Calculated properties

[AM05] rhombohedral SnLa₆O₁₂ [R3̄, rhombohedral], neutral vacant O site (Va_O) (next to 1 Sn), 38-atom cell: density of states within about 0.4 eV of the Fermi energy = 0.869 states/eV per atom
[r2SCAN+SOC] hexagonal Ru₂Y [P6₃/mmc, hexagonal]: density of states within about 0.4 eV of the Fermi energy = 1.016 states/eV per atom
[PBEsol] cubic Al₁₂Mo [Im3̄, cubic], substitutional Ni impurity at the Al site (Ni_Al), 8.33% Ni: density of states within about 0.4 eV of the Fermi energy = 0.503 states/eV per atom
[HSE06] cubic La₄Ge₃ [I4̄3d, cubic], neutral vacant Ge site (Va_Ge), 28-atom cell (remark: doubtful): density of states within about 0.4 eV of the Fermi energy = 0.587 states/eV per atom
[r2SCAN] trigonal TaCs₂Cl₆ [P3̄m1, trigonal]: density of states within about 0.4 eV of the Fermi energy = 0.810 states/eV per atom, Voigt–Reuss–Hill shear modulus = 8.01 GPa, Hill-averaged Young's modulus = 20.48 GPa, elastic constant C11 = 32.43 GPa, elastic constant C12 = 11.72 GPa, elastic constant C13 = 7.16 GPa
[r2SCAN+SOC] tetragonal Mg₂CaBa₃ [P4/mmm, tetragonal]: density of states within about 0.4 eV of the Fermi energy = 1.083 states/eV per atom
[OFR2] γ′-Co₃Ti: density of states within about 0.4 eV of the Fermi energy = 1.046 states/eV per atom, spin polarization near the Fermi level = -54.92 %, largest single-site spin moment (m_max) = 1.064 μ_B
[LDA] trigonal CuScY [P31m, trigonal]: density of states within about 0.4 eV of the Fermi energy = 0.905 states/eV per atom
[r2SCAN] Heusler InPd₂Gd, substitutional Y impurity at the Gd site (Y_Gd), 1 in 8: density of states within about 0.4 eV of the Fermi energy = 0.533 states/eV per atom, spin polarization near the Fermi level = 1.90 %, net spin magnetization integrated over the cell = 50.99 μ_B, largest single-site spin moment (m_max) = 7.110 μ_B
[r2SCAN+D3(BJ)] NbMo3S4Se4 [P-6m2], I substituting for Se (next to 3 Nb), 1 in 16: density of states within about 0.4 eV of the Fermi energy = 0.175 states/eV per atom
[HSE06] monoclinic Au₃InSbBi [P2₁/m, monoclinic], neutral vacant Bi site (Va_Bi), 24-atom cell: density of states within about 0.4 eV of the Fermi energy = 0.345 states/eV per atom
[optB88-vdW] TaSn2SSe5 [P3m1], Pb substituting for Sn (next to 6 Se), 1 in 8: density of states within about 0.4 eV of the Fermi energy = 0.272 states/eV per atom
[PBEsol] Sr3CaRu2O9 [P21/c], Zr substituting for Sr (site 3 of 3), 1 in 12 (remark: not the ground state; doubtful: the cell isn't fully relaxed): density of states within about 0.4 eV of the Fermi energy = 0.370 states/eV per atom, spin polarization near the Fermi level = -2.13 %, net spin magnetization integrated over the cell = 15.88 μ_B, largest single-site spin moment (m_max) = 1.450 μ_B
[r2SCAN+D3(BJ)-ATM] HfGaAl2 [I4/mmm], neutral Hf-on-Al antisite, 36-atom cell: density of states within about 0.4 eV of the Fermi energy = 0.308 states/eV per atom
[vdW-DF2] La2ScPdO6 [C2/m] (remark: doubtful: the average over energy may be far from the value at the Fermi level itself, and can even change the other way): density of states within about 0.4 eV of the Fermi energy = 0.249 states/eV per atom
[PBEsol] trigonal Mg₂EuSb₂ [P3̄m1, trigonal]: density of states within about 0.4 eV of the Fermi energy = 1.412 states/eV per atom, spin polarization near the Fermi level = 96.95 %, largest single-site spin moment (m_max) = 6.829 μ_B